Calculated properties

Task: estimate the DFT (PBE) result for LuPt2 in P63/mmc.
Answer: E<sub>form</sub> -1.02 eV per atom

Task: estimate the DFT (PBE) result for Cs<sub>2</sub>BaEuI<sub>6</sub> in P31c, No. 159.
Answer: E<sub>form</sub> -1.67 eV per atom

Q: What does DFT (r2SCAN) give for YScIr4B4 in F222?
A: The net spin moment is 0.00 μ_B/atom.

Q: What does DFT (r2SCAN) give for Mn<sub>2</sub>ZrN<sub>4</sub> in Fd-3m, No. 227?
A: The average volume per atom is 10.9 Å^3/atom.

Task: estimate the DFT (r2SCAN) result for YCoSn in Pnma, No. 62.
Answer: average volume per atom 21.1 Å^3/atom

Q: What does DFT (PBE) give for Li<sub>3</sub>IrO<sub>4</sub> in P-1, No. 2?
A: The net spin moment is 0.00 μ_B/atom.

Q: What does r²SCAN+U give for manganese oxyhydroxide in P2<sub>1</sub>, No. 4?
A: The calculated minimum direct band gap is 0.76 eV.

Q: What does DFT (r2SCAN) give for La2MnFeSi4 in Amm2 (remark: the magnetic order is undecided)?
A: The net spin moment is 0.71 μ_B/atom.